First-principles data

We ran r2SCAN meta-GGA on an O atom (bonded to 2 In, 1 Ga and 1 Zn; 3.80 Å from the defect) at interstitial H (charge -1; as H on metal; nearest metals Zn at 1.7 Å, Zn at 1.8 Å, In at 2.2 Å, Zn at 2.5 Å and In at 3.2 Å) in InGaZnO4 in the amorphous phase (remark: not checked against measurements; a learned potential made the glass; usually not the lowest form at this charge; without the cell's charged background, about 0.2 eV higher per unit of positive charge; with the core hole its sign may differ) and found that its initial-state O 1s binding-energy shift (relative to its element's mean in the defect-free film) is 0.30 eV and its initial-state O 1s binding-energy shift (relative to the same atom without the defect) is -0.07 eV.
When an O atom (bonded to 3 Ga; 3.17 Å from the defect) at an O vacancy holding one H (charge -1; as H on metal; the missing O was bonded to 2 Ga and 1 Zn; nearest metals Ga at 1.7 Å, Ga at 1.9 Å, Zn at 2.4 Å, Ga at 2.6 Å and Ga at 3.7 Å) in amorphous mixed oxide of indium, gallium and zinc in the atomic proportions 2:1:1 is calculated with r2SCAN meta-GGA (remark: not checked against measurements; a learned potential made the glass; the structure isn't a minimum in HSE06; metals trap two of the electrons, and in HSE06 such forms are almost never as stable as charge +1; without the cell's charged background, about 0.2 eV higher per unit of positive charge; with the core hole its sign may differ), the initial-state O 1s binding-energy shift (relative to its element's mean in the defect-free film) is 0.35 eV and the initial-state O 1s binding-energy shift (relative to the same atom without the defect) is -0.09 eV.
We ran r2SCAN meta-GGA on an O atom (bonded to 4 Zn; 3.53 Å from the defect) at interstitial H (charge -1; as a hydroxyl; nearest metals Zn at 2.4 Å, Zn at 2.5 Å, In at 2.6 Å, Zn at 2.7 Å and In at 2.9 Å) in amorphous In-Zn oxide (In:Zn = 1:5) (remark: not checked against measurements; a learned potential made the glass; it may ionize in a larger cell; metals trap two of the electrons, and in HSE06 such forms are almost never as stable as charge +1; without the cell's charged background, about 0.2 eV higher per unit of positive charge; with the core hole its sign may differ) and found that its initial-state O 1s binding-energy shift (relative to its element's mean in the defect-free film) is 0.21 eV and its initial-state O 1s binding-energy shift (relative to the same atom without the defect) is 0.07 eV.
We ran r2SCAN meta-GGA on an O atom (bonded to 1 In and 3 Ga; 2.87 Å from the defect) at interstitial H (charge -1; as H on metal; nearest metals In at 1.9 Å, In at 1.9 Å, Ga at 2.7 Å, Ga at 2.8 Å and Ga at 3.3 Å) in amorphous In-Ga-O with In:Ga = 1:2 (remark: not checked against measurements; a learned potential made the glass; usually not the lowest form at this charge; without the cell's charged background, about 0.2 eV higher per unit of positive charge; with the core hole its sign may differ) and found that its initial-state O 1s binding-energy shift (relative to its element's mean in the defect-free film) is 0.45 eV and its initial-state O 1s binding-energy shift (relative to the same atom without the defect) is 0.27 eV.
We ran r2SCAN meta-GGA on an O atom (bonded to 3 Ga; 3.37 Å from the defect) at interstitial H (charge +1; as a hydroxyl; nearest metals Ga at 2.5 Å, Ga at 2.5 Å, Zn at 2.5 Å, Zn at 2.5 Å and Ga at 2.6 Å) in amorphous Ga-Zn-O with Ga:Zn = 5:1 (remark: not checked against measurements; a learned potential made the glass; includes a lasting rearrangement of the glass; without the cell's charged background, about 0.2 eV higher per unit of positive charge; with the core hole its sign may differ) and found that its initial-state O 1s binding-energy shift (relative to its element's mean in the defect-free film) is 0.04 eV and its initial-state O 1s binding-energy shift (relative to the same atom without the defect) is 0.00 eV.
When an O atom (bonded to 3 In; 3.83 Å from the defect) at interstitial H (charge -1; as H on metal; nearest metals Zn at 1.7 Å, In at 2.1 Å, Ga at 2.2 Å, In at 3.2 Å and In at 3.7 Å) in amorphous mixed oxide of indium, gallium and zinc in the atomic proportions 4:1:1 is calculated with r2SCAN meta-GGA (remark: not checked against measurements; a learned potential made the glass; usually not the lowest form at this charge; includes a lasting rearrangement of the glass; without the cell's charged background, about 0.2 eV higher per unit of positive charge; with the core hole its sign may differ), the initial-state O 1s binding-energy shift (relative to its element's mean in the defect-free film) is -0.58 eV and the initial-state O 1s binding-energy shift (relative to the same atom without the defect) is 0.06 eV.
When an O atom (bonded to 2 Ga and 1 Zn; 1.46 Å from the defect) at interstitial H (charge +1; as a hydroxyl; nearest metals Ga at 2.3 Å, Zn at 2.3 Å, Ga at 2.4 Å, Ga at 2.6 Å and Zn at 2.8 Å) in amorphous Ga-Zn-O with Ga:Zn = 1:1 is calculated with r2SCAN meta-GGA (remark: not checked against measurements; a learned potential made the glass; without the cell's charged background, about 0.2 eV higher per unit of positive charge; with the core hole its sign may differ), the initial-state O 1s binding-energy shift (relative to its element's mean in the defect-free film) is -0.20 eV and the initial-state O 1s binding-energy shift (relative to the same atom without the defect) is 0.55 eV.
When an O atom (bonded to 1 In, 1 Ga and 1 Zn; 3.25 Å from the defect) at interstitial H (charge -1; as a hydroxyl; nearest metals Zn at 2.4 Å, Zn at 2.4 Å, Ga at 3.1 Å, In at 3.4 Å and Ga at 3.4 Å) in amorphous mixed oxide of indium, gallium and zinc in the atomic proportions 1:1:4 is calculated with r2SCAN meta-GGA (remark: not checked against measurements; a learned potential made the glass; metals trap two of the electrons, and in HSE06 such forms are almost never as stable as charge +1; without the cell's charged background, about 0.2 eV higher per unit of positive charge; with the core hole its sign may differ), the initial-state O 1s binding-energy shift (relative to its element's mean in the defect-free film) is -0.34 eV and the initial-state O 1s binding-energy shift (relative to the same atom without the defect) is -0.18 eV.
We ran r2SCAN meta-GGA on an O atom (of a hydroxyl; neighbours Zn at 2.03 Å (which has 3 O), Zn at 2.08 Å (5 O), Zn at 2.09 Å (4 O), Zn at 2.20 Å (5 O); H at 1.059 Å; 1.06 Å from the defect) at interstitial H (charge -1; as a hydroxyl; nearest metals Zn at 2.3 Å, Zn at 2.4 Å, Zn at 2.5 Å, In at 2.5 Å and Zn at 2.7 Å) in amorphous mixed oxide of indium, gallium and zinc in the atomic proportions 2:1:3 (remark: not checked against measurements; a learned potential made the glass; it may ionize in a larger cell; metals trap two of the electrons, and in HSE06 such forms are almost never as stable as charge +1; includes a lasting rearrangement of the glass; without the cell's charged background, about 0.2 eV higher per unit of positive charge; with the core hole its sign may differ) and found that its initial-state O 1s binding-energy shift (relative to its element's mean in the defect-free film) is -0.32 eV and its initial-state O 1s binding-energy shift (relative to the same atom without the defect) is 0.41 eV.
We ran r2SCAN meta-GGA on an O atom (bonded to 2 Ga and 1 Zn; 3.25 Å from the defect) at an O vacancy (charge 0; the missing O was bonded to 3 Ga; nearest metals Ga at 1.4 Å, Ga at 1.7 Å, Ga at 2.1 Å, Ga at 3.5 Å and Ga at 3.5 Å) in amorphous In-Ga-Zn oxide (In:Ga:Zn = 1:3:2) (remark: not checked against measurements; a learned potential made the glass; with the core hole its sign may differ) and found that its initial-state O 1s binding-energy shift (relative to its element's mean in the defect-free film) is 0.31 eV and its initial-state O 1s binding-energy shift (relative to the same atom without the defect) is 0.05 eV.
When an O atom (bonded to 3 In and 1 Zn; 3.63 Å from the defect) at interstitial H (charge +1; as a hydroxyl; nearest metals In at 2.5 Å, In at 2.6 Å, In at 2.9 Å, In at 3.2 Å and Zn at 3.2 Å) in amorphous In-Zn-O with In:Zn = 1:1 is calculated with r2SCAN meta-GGA (remark: not checked against measurements; a learned potential made the glass; includes a lasting rearrangement of the glass; without the cell's charged background, about 0.2 eV higher per unit of positive charge; with the core hole its sign may differ), the initial-state O 1s binding-energy shift (relative to its element's mean in the defect-free film) is 0.04 eV and the initial-state O 1s binding-energy shift (relative to the same atom without the defect) is -0.04 eV.
We ran r2SCAN meta-GGA on an O atom (bonded to 3 Ga; 3.61 Å from the defect) at an O vacancy holding one H (charge -1; as H on metal; the missing O was bonded to 3 Ga; nearest metals Ga at 1.1 Å, Ga at 1.6 Å, Ga at 2.5 Å, Ga at 3.1 Å and Ga at 3.4 Å) in Ga2O3 in the amorphous phase (remark: not checked against measurements; a learned potential made the glass; metals trap two of the electrons, and in HSE06 such forms are almost never as stable as charge +1; without the cell's charged background, about 0.2 eV higher per unit of positive charge; with the core hole its sign may differ) and found that its initial-state O 1s binding-energy shift (relative to its element's mean in the defect-free film) is -0.06 eV and its initial-state O 1s binding-energy shift (relative to the same atom without the defect) is 0.11 eV.
When an O atom (bonded to 2 In and 2 Zn; 3.15 Å from the defect) at interstitial H (charge +1; as a hydroxyl; nearest metals Zn at 2.3 Å, In at 2.7 Å, Zn at 2.7 Å, Zn at 2.8 Å and In at 2.8 Å) in amorphous In-Zn-O with In:Zn = 1:3 is calculated with r2SCAN meta-GGA (remark: not checked against measurements; a learned potential made the glass; without the cell's charged background, about 0.2 eV higher per unit of positive charge; with the core hole its sign may differ), the initial-state O 1s binding-energy shift (relative to its element's mean in the defect-free film) is 0.37 eV and the initial-state O 1s binding-energy shift (relative to the same atom without the defect) is 0.20 eV.
We ran r2SCAN meta-GGA on an O atom (bonded to 2 In and 1 Ga; 3.60 Å from the defect) at an O vacancy holding one H (charge -1; as H on metal; the missing O was bonded to 1 In, 1 Ga and 2 Zn; nearest metals Zn at 1.6 Å, In at 2.0 Å, In at 2.2 Å, Zn at 2.3 Å and Ga at 3.0 Å) in amorphous mixed oxide of indium, gallium and zinc in the atomic proportions 4:2:3 (remark: not checked against measurements; a learned potential made the glass; it may ionize in a larger cell; metals trap two of the electrons, and in HSE06 such forms are almost never as stable as charge +1; without the cell's charged background, about 0.2 eV higher per unit of positive charge; with the core hole its sign may differ) and found that its initial-state O 1s binding-energy shift (relative to its element's mean in the defect-free film) is 0.36 eV and its initial-state O 1s binding-energy shift (relative to the same atom without the defect) is -0.04 eV.
When an O atom (bonded to 2 In and 2 Zn; 2.27 Å from the defect) at interstitial H (charge +1; as a hydroxyl; nearest metals In at 2.4 Å, In at 2.5 Å, In at 2.6 Å, Ga at 3.1 Å and In at 3.1 Å) in amorphous mixed oxide of indium, gallium and zinc in the atomic proportions 3:1:1 is calculated with r2SCAN meta-GGA (remark: not checked against measurements; a learned potential made the glass; without the cell's charged background, about 0.2 eV higher per unit of positive charge; with the core hole its sign may differ), the initial-state O 1s binding-energy shift (relative to its element's mean in the defect-free film) is -0.14 eV and the initial-state O 1s binding-energy shift (relative to the same atom without the defect) is 0.12 eV.
We ran r2SCAN meta-GGA on an O atom (bonded to 3 Ga; 3.76 Å from the defect) at an O vacancy holding two H (charge 0; as two H on metals; the missing O was bonded to 1 In and 2 Ga; nearest metals Ga at 1.8 Å, In at 2.1 Å, Ga at 2.5 Å, Zn at 3.3 Å and Ga at 3.4 Å) in amorphous mixed oxide of indium, gallium and zinc in the atomic proportions 2:3:1 (remark: not checked against measurements; a learned potential made the glass; with the core hole its sign may differ) and found that its initial-state O 1s binding-energy shift (relative to its element's mean in the defect-free film) is -0.89 eV and its initial-state O 1s binding-energy shift (relative to the same atom without the defect) is -0.05 eV.
We ran r2SCAN meta-GGA on an O atom (bonded to 1 Ga and 2 Zn; 3.13 Å from the defect) at an O vacancy (charge +2; the missing O was bonded to 1 Ga and 2 Zn; nearest metals Zn at 2.3 Å, Zn at 2.6 Å, Zn at 2.7 Å, Zn at 2.7 Å and Ga at 3.1 Å) in amorphous Ga-Zn oxide (Ga:Zn = 1:5) (remark: not checked against measurements; a learned potential made the glass; includes a lasting rearrangement of the glass; without the cell's charged background, about 0.2 eV higher per unit of positive charge; with the core hole its sign may differ) and found that its initial-state O 1s binding-energy shift (relative to its element's mean in the defect-free film) is -0.17 eV and its initial-state O 1s binding-energy shift (relative to the same atom without the defect) is 0.46 eV.
We ran r2SCAN meta-GGA on an O atom (bonded to 1 In and 3 Zn; 2.82 Å from the defect) at interstitial H (charge -1; as a hydroxyl; nearest metals Zn at 2.4 Å, Zn at 2.4 Å, Zn at 2.6 Å, Ga at 2.7 Å and Ga at 2.8 Å) in amorphous mixed oxide of indium, gallium and zinc in the atomic proportions 1:3:6 (remark: not checked against measurements; a learned potential made the glass; metals trap two of the electrons, and in HSE06 such forms are almost never as stable as charge +1; includes a lasting rearrangement of the glass; without the cell's charged background, about 0.2 eV higher per unit of positive charge; with the core hole its sign may differ) and found that its initial-state O 1s binding-energy shift (relative to its element's mean in the defect-free film) is 0.14 eV and its initial-state O 1s binding-energy shift (relative to the same atom without the defect) is -0.33 eV.
When an O atom (bonded to 1 In, 1 Ga and 1 Zn; 3.35 Å from the defect) at interstitial H (charge +1; as a hydroxyl; nearest metals Ga at 2.4 Å, Ga at 2.4 Å, Ga at 2.7 Å, Ga at 2.8 Å and Ga at 3.2 Å) in amorphous mixed oxide of indium, gallium and zinc in the atomic proportions 1:2:1 is calculated with r2SCAN meta-GGA (remark: not checked against measurements; a learned potential made the glass; includes a lasting rearrangement of the glass; without the cell's charged background, about 0.2 eV higher per unit of positive charge; with the core hole its sign may differ), the initial-state O 1s binding-energy shift (relative to its element's mean in the defect-free film) is -0.45 eV and the initial-state O 1s binding-energy shift (relative to the same atom without the defect) is 0.26 eV.
When an O atom (bonded to 1 In, 1 Ga and 1 Zn; 3.76 Å from the defect) at interstitial H (charge -1; as a hydroxyl; nearest metals Zn at 2.3 Å, Zn at 2.4 Å, In at 2.5 Å, Zn at 2.8 Å and Zn at 3.1 Å) in amorphous mixed oxide of indium, gallium and zinc in the atomic proportions 1:1:2 is calculated with r2SCAN meta-GGA (remark: not checked against measurements; a learned potential made the glass; metals trap two of the electrons, and in HSE06 such forms are almost never as stable as charge +1; without the cell's charged background, about 0.2 eV higher per unit of positive charge; with the core hole its sign may differ), the initial-state O 1s binding-energy shift (relative to its element's mean in the defect-free film) is -0.62 eV and the initial-state O 1s binding-energy shift (relative to the same atom without the defect) is -0.32 eV.
When an O atom (neighbours Ga at 1.82 Å (which has 4 O), Ga at 1.90 Å (4 O), In at 2.25 Å (5 O), In at 2.56 Å (7 O); 2.57 Å from the defect) at an O vacancy (charge +2; the missing O was bonded to 2 In and 1 Ga; nearest metals Ga at 2.5 Å, In at 2.5 Å, In at 2.6 Å, Ga at 2.7 Å and In at 3.4 Å) in amorphous In-Ga-O with In:Ga = 1:1 is calculated with r2SCAN meta-GGA (remark: not checked against measurements; a learned potential made the glass; without the cell's charged background, about 0.2 eV higher per unit of positive charge; with the core hole its sign may differ), the initial-state O 1s binding-energy shift (relative to its element's mean in the defect-free film) is 0.82 eV and the initial-state O 1s binding-energy shift (relative to the same atom without the defect) is 0.65 eV.
We ran r2SCAN meta-GGA on an O atom (bonded to 3 In and 1 Zn; 2.26 Å from the defect) at interstitial H (charge -1; as a hydroxyl; nearest metals Zn at 2.3 Å, In at 2.4 Å, In at 2.7 Å, In at 2.8 Å and In at 3.0 Å) in amorphous mixed oxide of indium, gallium and zinc in the atomic proportions 3:1:2 (remark: not checked against measurements; a learned potential made the glass; metals trap two of the electrons, and in HSE06 such forms are almost never as stable as charge +1; includes a lasting rearrangement of the glass; without the cell's charged background, about 0.2 eV higher per unit of positive charge; with the core hole its sign may differ) and found that its initial-state O 1s binding-energy shift (relative to its element's mean in the defect-free film) is -0.04 eV and its initial-state O 1s binding-energy shift (relative to the same atom without the defect) is 0.03 eV.
We ran r2SCAN meta-GGA on an O atom (bonded to 2 In and 2 Zn; 3.09 Å from the defect) at interstitial H (charge +1; as a hydroxyl; nearest metals In at 2.6 Å, In at 2.6 Å, Zn at 2.7 Å, Zn at 2.8 Å and Zn at 3.0 Å) in amorphous In-Zn-O with In:Zn = 2:1 (remark: not checked against measurements; a learned potential made the glass; includes a lasting rearrangement of the glass; without the cell's charged background, about 0.2 eV higher per unit of positive charge; with the core hole its sign may differ) and found that its initial-state O 1s binding-energy shift (relative to its element's mean in the defect-free film) is -0.14 eV and its initial-state O 1s binding-energy shift (relative to the same atom without the defect) is -0.11 eV.
We ran r2SCAN meta-GGA on an O atom (bonded to 2 In and 2 Ga; 3.58 Å from the defect) at an O vacancy holding two H (charge +2; as one H on metal and a hydroxyl; the missing O was bonded to 1 In and 2 Ga; nearest metals Ga at 1.6 Å, Ga at 2.0 Å, In at 2.6 Å, Ga at 3.2 Å and Ga at 3.3 Å) in amorphous mixed oxide of indium, gallium and zinc in the atomic proportions 1:4:1 (remark: not checked against measurements; a learned potential made the glass; without the cell's charged background, about 0.2 eV higher per unit of positive charge; with the core hole its sign may differ) and found that its initial-state O 1s binding-energy shift (relative to its element's mean in the defect-free film) is -0.06 eV and its initial-state O 1s binding-energy shift (relative to the same atom without the defect) is 0.01 eV.
We ran r2SCAN meta-GGA on an O atom (bonded to 2 In and 2 Zn; 3.25 Å from the defect) at interstitial H (charge -1; as H on metal; nearest metals In at 1.9 Å, In at 2.1 Å, Ga at 2.2 Å, Zn at 3.0 Å and Zn at 3.1 Å) in amorphous mixed oxide of indium, gallium and zinc in the atomic proportions 5:1:3 (remark: not checked against measurements; a learned potential made the glass; usually not the lowest form at this charge; without the cell's charged background, about 0.2 eV higher per unit of positive charge; with the core hole its sign may differ) and found that its initial-state O 1s binding-energy shift (relative to its element's mean in the defect-free film) is -0.16 eV and its initial-state O 1s binding-energy shift (relative to the same atom without the defect) is 0.00 eV.